| compound | space group | case | method | remark | result |
|---|---|---|---|---|---|
| NiFe₂Ru | P4/mmm, tetragonal | (1 1 0) surface, 8.4 Å film | PBEsol | - | DOS within ~0.2 eV of EF 1.407 states/eV per atom; spin polarization around the Fermi energy 0.07 %; highest spin moment of any atom 3.055 Bohr magnetons |
| Ti₂CN | R-3m, rhombohedral | (11-20) surface, 7.5 Å film | PBEsol | - | DOS within ~0.2 eV of EF 0.328 states/eV per atom |
| ZrHfC₂ | P4/nmm, tetragonal | (1 0 0) surface, 9.8 Å film | PBEsol | - | DOS within ~0.2 eV of EF 0.356 states/eV per atom |
| TiMoN | I-4m2 | (100) surface, 4.2 Å film | PBE | - | DOS within ~0.2 eV of EF 0.698 states/eV per atom |
| MoRu | P-6m2 | - | PBE | - | DOS within ~0.2 eV of EF 0.888 states/eV per atom; average Fermi velocity 5.180 10⁵ m/s |
| B2 AuLu | Pm-3m, cubic | (1 1 0) surface, 12.3 Å film | PBEsol | doubtful | DOS within ~0.2 eV of EF 0.589 states/eV per atom |
| Nb₂AsP | Imm2, orthorhombic | (0 1 0) surface, 5.1 Å film | PBE | - | DOS within ~0.2 eV of EF 0.886 states/eV per atom |
| NbTi₃N₄ | P4/mmm, tetragonal | - | PBEsol | - | DOS within ~0.2 eV of EF 0.418 states/eV per atom |
| CrTiC₂ | R-3m, rhombohedral | - | r2SCAN | - | DOS within ~0.2 eV of EF 0.453 states/eV per atom; average Fermi velocity 3.061 10⁵ m/s |
| Ir₂MoZrSi₂ | Pmc2₁, orthorhombic | (0 1 0) surface, 14.5 Å film | LDA | - | DOS within ~0.2 eV of EF 0.709 states/eV per atom |
| MnP-type nickel germanide | - | (0 0 1) surface, 8.8 Å film | PBE | - | DOS within ~0.2 eV of EF 0.513 states/eV per atom |
| MoNiP₂ | P6₃/mmc, hexagonal | (11-20) surface, 6.6 Å film | PBEsol | - | DOS within ~0.2 eV of EF 0.547 states/eV per atom |
| Sn₂CGe | P3m1, trigonal | (11-20) surface, 5.9 Å film | PBEsol | doubtful | DOS within ~0.2 eV of EF 0.277 states/eV per atom |
| NiPdGe₂ | Pmn2₁, orthorhombic | (0 1 0) surface, 16.7 Å film | PBEsol | - | DOS within ~0.2 eV of EF 0.413 states/eV per atom |
| NbNBr | P3m1 | sheet, 1 layer | LDA | - | DOS within ~0.2 eV of EF 1.323 states/eV per atom |
| Ta₂AsP | Imm2, orthorhombic | (1 0 0) surface, 5.0 Å film | PBE | - | DOS within ~0.2 eV of EF 0.691 states/eV per atom |
| TiZrGe₂Si₂ | F222, orthorhombic | (1 1 0) surface, 4.4 Å film | PBEsol | - | DOS within ~0.2 eV of EF 0.470 states/eV per atom |
| NiPtSi₂ | Pmc2₁, orthorhombic | (0 1 0) surface, 17.6 Å film | LDA | - | DOS within ~0.2 eV of EF 0.442 states/eV per atom |
| Ga₂Co | P4/mmm, tetragonal | - | AM05 | - | DOS within ~0.2 eV of EF 0.478 states/eV per atom; average Fermi velocity 4.850 10⁵ m/s |
| WC-type molybdenum phosphide | - | (11-20) surface, 8.1 Å film | PBE | - | DOS within ~0.2 eV of EF 0.949 states/eV per atom |
| palladium | - | (1 1 1) surface, 13.4 Å film | WC | - | DOS within ~0.2 eV of EF 2.176 states/eV per atom |
| PtSeTe | P3m1, trigonal | - | PBEsol | - | DOS within ~0.2 eV of EF 0.331 states/eV per atom; average Fermi velocity 5.393 10⁵ m/s |
| PbInTe₂ | - | slab model of the (110) surface, about 13 Å thick ({100} on the underlying cubic axes), with Ge for the outermost Pb | PBEsol | doubtful | DOS within ~0.2 eV of EF 0.385 states/eV per atom |
| Ta2VC3 | Immm | (001) surface, 9.2 Å film | PBEsol | doubtful | DOS within ~0.2 eV of EF 0.575 states/eV per atom |
| tungsten | - | (1 1 0) surface, 4.5 Å film | PBE | - | DOS within ~0.2 eV of EF 1.001 states/eV per atom |
| body-centered cubic gold | - | - | PW91 | - | DOS within ~0.2 eV of EF 0.294 states/eV per atom; average Fermi velocity 13.69 10⁵ m/s |
| titanium aluminide | - | slab model of the (110) surface, about 8 Å thick ({100} on the underlying cubic axes) | LDA | - | DOS within ~0.2 eV of EF 1.119 states/eV per atom |
| MoW | Cmmm, orthorhombic | - | LDA | - | DOS within ~0.2 eV of EF 0.540 states/eV per atom; average Fermi velocity 7.847 10⁵ m/s |
| InBSb₂ | P3m1, trigonal | (11-20) surface, 6.1 Å film | PBEsol | doubtful | DOS within ~0.2 eV of EF 0.163 states/eV per atom |
| PdAuSn8 | C222 | (100) surface, 13.2 Å film | PBEsol | doubtful | DOS within ~0.2 eV of EF 0.544 states/eV per atom |
| Ir2Al9 | P21/c | (001) surface, 8.7 Å film | RPBE | - | DOS within ~0.2 eV of EF 0.325 states/eV per atom |
| Cd₂SSe | P4/nmm, tetragonal | (1 0 0) surface, 10.0 Å film | r2SCAN | - | DOS within ~0.2 eV of EF 0.047 states/eV per atom |